formula	case	functional	remark	result
ZrCl4 adsorbed on bare RuAl(110)	coverage 1.00 per nm², intact	r2SCAN+rVV10	-	min. d(Cl–Ru), adsorbate Cl to surface Ru 2.52 angstrom; min. d(Zr–Ru), adsorbate Zr to surface Ru 2.31 angstrom; largest change in zirconium-chlorine bond length on adsorption 0.324 angstrom
HCl adsorbed on Ru(0001)-(2×2)-O with 0.25 ML O in hcp hollows	molecular adsorption, coverage 0.99 nm⁻²	rev-vdW-DF2	at best metastable, as a reacted form is lower in r2SCAN+rVV10	min. d(Cl–Ru), adsorbate Cl to surface Ru 2.56 angstrom
AlMe2Cl adsorbed on bare RuO2(110)	coverage 0.85 per nm², intact	r2SCAN+rVV10	partly dissociated, with a bond stretched by over 18%; the slab's magnetism is unchecked; the slab's magnetism is probably much exaggerated; at best metastable, as a reacted form is lower in r2SCAN+rVV10	min. d(Cl–Ru), adsorbate Cl to surface Ru 2.36 angstrom; min. d(C–Ru), adsorbate C to surface Ru 2.25 angstrom; min. d(Al–O), adsorbate Al to surface O 1.88 angstrom; largest change in aluminum-chlorine bond length on adsorption 0.458 angstrom; largest change in aluminum-carbon bond length on adsorption 0.179 angstrom; largest change in carbon-hydrogen bond length on adsorption 0.010 angstrom
atomic Cl adsorbed on Ru/Si-terminated CsCl-type RuSi(110)	-	rev-vdW-DF2	-	minimum bond length from adsorbed-species chlorine to surface ruthenium 2.58 angstrom